| Compound | Case | Theory | Remark | Result |
|---|---|---|---|---|
| clean Pt(111) | reaction MoCp2H2 → C10H11Mo* + H* (by C-H scission; MoCp2H2 = bis(cyclopentadienyl)dihydridomolybdenum), 1.07 nm² surface unit cell | r2SCAN+rVV10 | not checked against measurements; its electronic state is in doubt | reaction energy from the separated reactants to the adsorbed products -3.70 eV |
| the reaction AlI3* → AlI2* + I* on Al-terminated Al3Ta(110) | - | RPBE//rev-vdW-DF2 | this method puts whole depositions too far uphill | energy of reaction with all species adsorbed separately 0.12 eV |
| OH-terminated amorphous SiO<sub>2</sub> (4.1 OH nm⁻²) | reaction O-H* + GaCl3 → O-GaCl2* + HCl, 1.45 nm² surface unit cell | r2SCAN+rVV10 | not checked against measurements; one patch of a glass that a learned potential made; the reference surface relaxed to a lower form; the slab has a lower form | reaction energy from the separated reactants to the adsorbed products -0.59 eV; overall energy change of reaction from isolated reactants to isolated products -0.20 eV; E<sub>des</sub> of the gaseous product 0.40 eV |
| amorphous Si<sub>44</sub>O<sub>66</sub> cell representing SiOₓ at x = 1.5 | reaction Si-Si + HF → Si-F + H-Si of one molecule with one Si-Si bond, one site selected for a low-lying transition state, d(Si–Si) = 2.33 Å, attacked Si with 2 O and 2 Si neighbors, leaving Si with 2 O and 2 Si, ∠ at the latter = 101°, 111° and 122° from this bond | PBE0-D3(BJ) on r2SCAN+rVV10 geometries | the same calculation in r2SCAN+rVV10 missed its lab check on reaction energies; the glass is a bond-switching model | ΔE<sub>r</sub> with respect to the isolated gas molecule and the empty glass host (exothermic if < 0) -0.75 eV |
| OH-terminated amorphous TiO<sub>2</sub> (4.1 OH nm⁻²) | reaction [C2H3O2]* + MoCl5 → Cl* + [C2H3O2]MoCl4* at a full inhibitor layer of acetic acid (bound by AcOH + OH* → C2H3O2* + H2O; 4.1 per nm²), less one molecule per cell,, 1.46 nm² surface unit cell | r2SCAN+rVV10 | not checked against measurements; one patch of a glass that a learned potential made; other bonds change too | reaction energy from the separated reactants to the adsorbed products -0.48 eV |
| amorphous HfO2 with 6.7 OH per nm² | reaction O-H* + HfI4 → O-HfI3* + HI at a full inhibitor layer of butylphosphonic acid (bound by BuPO3H2 + OH* → PC4H10O3* + H2O; 3.3 per nm²), less one molecule per cell,, 1.19 nm² cell | HSE06-D3(BJ)//r2SCAN+rVV10 | not checked against measurements; one patch of a glass that a learned potential made | overall energy change of reaction from isolated reactants to isolated products -0.62 eV |
| elementary step SiH<sub>2</sub>Cl* → SiHCl* + H* over the silicon-terminated (021) facet of C49-phase TiSi<sub>2</sub> (axis convention a < c < b) | - | RPBE//rev-vdW-DF2 | not checked against measurements | energy of reaction with all species adsorbed separately -0.19 eV |
| glassy Ta<sub>2</sub>O<sub>5</sub> | reaction Ta-O + NH3 → Ta-NH2 + H-O of one molecule with one Ta-O bond, site selected as typical, Ta–O distance 2.02 Å, first shell of 6 O for the attacked Ta and 2 Ta for the leaving O, Ta–O–Ta = 167° | rev-vdW-DF2 on r2SCAN+rVV10 geometries | the same calculation in r2SCAN+rVV10 missed its lab check on reaction energies; a learned potential made the glass; other bonds change too; the search is unsure in glasses with a metal; the attacked bond doesn't fully break | ΔE<sub>r</sub> with respect to the isolated gas molecule and the empty glass host (exothermic if < 0) 0.86 eV |
| a-Si:H supercell of composition H<sub>12</sub>Si<sub>108</sub> (hydrogen atomic fraction 10%) | reaction Si-H + H2 → Si-H + H2 of one molecule with one Si-H bond, at one 1.49 Å bond picked for a low transition state, with the attacked Si bonded to 2 H and 2 Si, and the leaving H to 1 Si | rev-vdW-DF2 on r2SCAN+rVV10 geometries | the same calculation in r2SCAN+rVV10 missed its lab check on reaction energies; a learned potential made the glass; some cells of the glass have a lower form; an exchange, so it measures only a rearrangement of the glass | reaction energy (relative to the gas-phase molecule and pristine glass, by-product in the gas phase, negative if exothermic) 0.00 eV |
| CHCHCHCCH* → CHCHCCH* + CH* over the Si-terminated (011) facet of IrSi (b < a < c) | - | RPBE//rev-vdW-DF2 | not checked against measurements | energy of reaction with all species adsorbed separately 0.70 eV |
| dissociation of SiHN(C(CH<sub>3</sub>)(NCH(CH<sub>3</sub>)<sub>2</sub>))(CH(CH<sub>3</sub>)<sub>2</sub>)* into iPr-amd* and SiH* on Ni-terminated δ-Ni<sub>2</sub>Si(100) (b < a < c setting) | iPr-amd: N,N'-diisopropylacetamidinate | rev-vdW-DF2 | not checked against measurements | energy of reaction with all species adsorbed separately 0.12 eV |
| H-transfer step from adsorbed CH<sub>3</sub>NC(CH<sub>3</sub>)NCH<sub>2</sub> to the Ni(111) surface, CH<sub>3</sub>NC(CH<sub>3</sub>)NCH<sub>2</sub>* → CH<sub>3</sub>NC(CH<sub>3</sub>)NCH* + H* | - | RPBE//rev-vdW-DF2 | not checked against measurements | energy of reaction with all species adsorbed separately 0.04 eV |
| clean Mo(110) | reaction MoCl5 → MoCl4* + Cl* at a full inhibitor layer of aniline (bound by aniline → C6H6N* + ½ H2; 2.6 per nm²), 1.54 nm² surface unit cell | rev-vdW-DF2//r2SCAN+rVV10 | not checked against measurements; the inhibitors move aside, over an unknown barrier | reaction energy from the separated reactants to the adsorbed products -1.39 eV |
| splitting of surface-bound SiCl<sub>2</sub>OC(CH<sub>3</sub>)(CHC(CH<sub>3</sub>)(O)) into surface-bound acac and SiCl<sub>2</sub> fragments on the CoSi<sub>2</sub>(111) slab terminated by silicon | acac: acetylacetonate | r2SCAN+rVV10//rev-vdW-DF2 | not checked against measurements | energy of reaction with all species adsorbed separately 0.62 eV |
| OH-terminated a-MoO<sub>3</sub> (4.1 OH/nm²) as a model for molybdenum native oxide | reaction Mo(cht)(CO)3 → Mo(cht)(CO)2* + CO (Mo(cht)(CO)3 = tricarbonyl(cycloheptatriene)molybdenum), 1.46 nm² surface unit cell | optB88-vdW//r2SCAN+rVV10 | not checked against measurements; one patch of a glass that a learned potential made | overall energy change of reaction from isolated reactants to isolated products -0.19 eV |
| Al(C<sub>2</sub>H<sub>5</sub>)<sub>2</sub>Cl* → Al(C<sub>2</sub>H<sub>5</sub>)Cl* + C<sub>2</sub>H<sub>5</sub>* on Al/Ni-terminated NiAl(110) | - | rev-vdW-DF2 | this method puts whole depositions too far uphill | energy of reaction with all species adsorbed separately 0.06 eV |